Simulation summary

Ca3Al (space group P63/m)
functional: r2SCAN, with independent particles
film k at 365 nm: 1.90
refractive index n of the film at 365 nm: 1.08

CuSr3Zn2 (space group Pnma)
functional: r2SCAN, with independent particles
film k at 365 nm: 1.75
refractive index n of the film at 365 nm: 0.90

Bi2CoTm6 (space group P-62m)
functional: r2SCAN, with independent particles
film k at 365 nm: 2.29
refractive index n of the film at 365 nm: 2.66

Sr2TmRuO6 (space group P21/c)
functional: r2SCAN with the gap of HSE06, with independent particles
film k at 365 nm: 0.60
refractive index n of the film at 365 nm: 2.32

FeAl2O4 (space group Fd-3m)
functional: r2SCAN with the gap of HSE06, with independent particles
film k at 365 nm: 0.00
refractive index n of the film at 365 nm: 1.79

Cu3Fe4O12Sm (space group Im-3)
functional: r2SCAN, with independent particles
film k at 365 nm: 1.52
refractive index n of the film at 365 nm: 1.88

ScInTe3 (space group Cmc21)
functional: r2SCAN with the gap of HSE06, with independent particles
film k at 365 nm: 1.56
refractive index n of the film at 365 nm: 2.85

CaMoO3 (space group Pnma)
functional: r2SCAN+U with the gap of HSE06, with independent particles
film k at 365 nm: 0.36
refractive index n of the film at 365 nm: 2.68